{"compound": "AuCu₂Ni₂Pd₃", "space_group": "P4mm, no. 99", "method": "DFT-r2SCAN", "net moment [μB per atom]": 0.3}
{"compound": "Fe₃Sc₂V(101̄0) surface", "space_group": "P6₃/mmc, no. 194", "method": "DFT-r2SCAN", "work function [eV]": 3.4}